First-principles data

Task: estimate the CCSD(T)//PBE0-D3(BJ) result for the gas-phase reaction Ta(SiH3)Cl4 → Ta(SiH3)Cl3 + Cl.
Answer: BDE_298 372.5 kJ/mol

Task: estimate the ωB97M(2)//PBE0-D3(BJ) result for the gas-phase reaction InCl2(OH) → InCl(OH) + Cl (remark: not checked against measurements).
Answer: BDE_298 363.8 kJ/mol

Q: What does r²SCAN-D4//PBE0-D3(BJ) give for the gas-phase reaction Rh(EtCp)(cod) → Rh(cod) + EtCp (cod: 1,5-cyclooctadiene) (remark: not checked against measurements)?
A: The BDE_298 is 376.9 kJ/mol.

Q: What does r²SCAN-D4//PBE0-D3(BJ) give for the gas-phase reaction Si(OMe)3(SH) → Si(OMe)3 + SH (remark: not checked against measurements)?
A: The BDE_298 is 388.8 kJ/mol.

Q: What does PBE0-D3(BJ) give for the gas-phase reaction ZrCpF3 → ZrCpF2 + F (remark: not checked against measurements)?
A: The BDE_298 is 610.4 kJ/mol and the reaction entropy at a temperature of 298 K and a pressure of 1 bar is 161 J/(mol K).

Task: estimate the ωB97M-V//PBE0-D3(BJ) result for the gas-phase reaction TiCp(NMe2)3 → TiCp(NMe2)2 + NMe2 (remark: not checked against measurements; unsure, as CCSD(T) disagrees).
Answer: BDE_298 254.2 kJ/mol, reaction Gibbs free energy at 298 K and 1 bar 194 kJ/mol, reaction Gibbs free energy at 500 K and 1 bar 153 kJ/mol and reaction Gibbs free energy at 700 K and 1 bar 114 kJ/mol

Q: What does PBE0-D3(BJ) give for the gas-phase reaction CF2Cl2 → CFCl2 + F?
A: The BDE_298 is 460.7 kJ/mol and the reaction entropy at a temperature of 298 K and a pressure of 1 bar is 156 J/(mol K).

Q: What does PBE0-D3(BJ) give for the gas-phase reaction AlMe2(SMe) → AlMe2 + SMe (remark: not checked against measurements)?
A: The BDE_298 is 369.6 kJ/mol and the reaction entropy at a temperature of 298 K and a pressure of 1 bar is 144 J/(mol K).

Q: What does r²SCAN-D4//PBE0-D3(BJ) give for the gas-phase reaction Fe(vtms)(CO)4 → Fe(vtms)(CO)3 + CO (vtms: vinyltrimethylsilane) (remark: this method missed its lab check; a ground state's spin is unsure)?
A: The BDE_298 is 148.1 kJ/mol.

Task: estimate the ωB97M-V//PBE0-D3(BJ) result for the gas-phase reaction Sn(iBu)4 → Sn(iBu)3 + iBu.
Answer: BDE_298 285.5 kJ/mol, reaction Gibbs free energy at 298 K and 1 bar 222 kJ/mol, reaction Gibbs free energy at 500 K and 1 bar 177 kJ/mol and reaction Gibbs free energy at 700 K and 1 bar 131 kJ/mol

Task: estimate the r²SCAN-D4//PBE0-D3(BJ) result for the gas-phase reaction Hf(NMe2)3(OH) → Hf(NMe2)2(OH) + NMe2 (remark: not checked against measurements).
Answer: BDE_298 360.3 kJ/mol

Q: What does CCSD(T)//PBE0-D3(BJ) give for the gas-phase reaction SnH3(OtBu) → SnH3 + OtBu (remark: not checked against measurements)?
A: The BDE_298 is 334.7 kJ/mol.

Q: What does PBE0-D3(BJ) give for the gas-phase reaction BCl2(Me-amd) → BCl2 + Me-amd (Me-amd: N,N'-dimethylacetamidinato) (remark: not checked against measurements)?
A: The BDE_298 is 508.6 kJ/mol and the reaction entropy at a temperature of 298 K and a pressure of 1 bar is 186 J/(mol K).

Q: What does ωB97M-V//PBE0-D3(BJ) give for the gas-phase reaction Rh(hfac)(chd) → Rh(hfac) + chd (chd: 1,3-cyclohexadiene, hfac: hexafluoroacetylacetonato) (remark: not checked against measurements; unsure, as CCSD(T) disagrees; a ground state's spin is unsure)?
A: The BDE_298 is 292.3 kJ/mol, the reaction Gibbs free energy at 298 K and 1 bar is 229 kJ/mol, the reaction Gibbs free energy at 500 K and 1 bar is 184 kJ/mol and the reaction Gibbs free energy at 700 K and 1 bar is 139 kJ/mol.

Task: estimate the r²SCAN-D4//PBE0-D3(BJ) result for the gas-phase reaction GeMe3(Me-amd) → GeMe2(Me-amd) + Me (Me-amd: N,N'-dimethylacetamidinato).
Answer: BDE_298 304.6 kJ/mol

Task: estimate the r²SCAN-D4//PBE0-D3(BJ) result for the gas-phase reaction Cu(hfac)2(NHMe2) → Cu(hfac)2 + HNMe2 (hfac: hexafluoroacetylacetonato) (remark: this method missed its lab check).
Answer: BDE_298 80.4 kJ/mol

Q: What does ωB97M-V//PBE0-D3(BJ) give for the gas-phase reaction GaMe3(PMe3) → GaMe3 + PMe3 (remark: this method missed its lab check)?
A: The BDE_298 is 68.3 kJ/mol, the reaction Gibbs free energy at 298 K and 1 bar is 22 kJ/mol, the reaction Gibbs free energy at 500 K and 1 bar is -11 kJ/mol and the reaction Gibbs free energy at 700 K and 1 bar is -42 kJ/mol.

Q: What does r²SCAN-D4//PBE0-D3(BJ) give for the gas-phase reaction AlF(OH)2 → Al(OH)2 + F (remark: not checked against measurements)?
A: The BDE_298 is 638.6 kJ/mol.

Task: estimate the r²SCAN-D4//PBE0-D3(BJ) result for the gas-phase reaction CoCl(CO)4 → CoCl(CO)3 + CO (remark: this method missed its lab check; a ground state's spin is unsure).
Answer: BDE_298 67.6 kJ/mol

Q: What does ωB97M(2)//PBE0-D3(BJ) give for the gas-phase reaction NiCl2(SMe2) → NiCl2 + Me2S (remark: this method missed its lab check)?
A: The BDE_298 is 111.8 kJ/mol.

Q: What does ωB97M-V//PBE0-D3(BJ) give for the gas-phase reaction Si(OMe)3(OSiH3) → Si(OMe)2(OSiH3) + OMe (remark: not checked against measurements)?
A: The BDE_298 is 520.4 kJ/mol, the reaction Gibbs free energy at 298 K and 1 bar is 465 kJ/mol, the reaction Gibbs free energy at 500 K and 1 bar is 427 kJ/mol and the reaction Gibbs free energy at 700 K and 1 bar is 388 kJ/mol.

Q: What does PBE0-D3(BJ) give for the gas-phase reaction AlCl2(OMe) → AlCl2 + OMe (remark: not checked against measurements)?
A: The BDE_298 is 438.7 kJ/mol and the reaction entropy at a temperature of 298 K and a pressure of 1 bar is 160 J/(mol K).

Q: What does ωB97M(2)//PBE0-D3(BJ) give for the gas-phase reaction Si(SiH3)(NMe2)3 → Si(SiH3)(NMe2)2 + NMe2 (remark: not checked against measurements)?
A: The BDE_298 is 394.2 kJ/mol.

Q: What does r²SCAN-D4//PBE0-D3(BJ) give for the gas-phase reaction Nb(NtBu)H3 → Nb(NtBu)H2 + H (remark: not checked against measurements)?
A: The BDE_298 is 293.1 kJ/mol.